Computed values

[WC] monoclinic Fe4Si3Ge5 (C2) (remark: doubtful: it includes the strain energy of another functional's geometry): energy of mixing from FeGe2 and FeSi2 in the P42/mnm structure = 14.41 meV/atom
[RPA@r²SCAN] orthorhombic Fe4Si7Ge (Imm2): energy of mixing from FeGe2 and FeSi2 in the P42/mnm structure = 11.69 meV/atom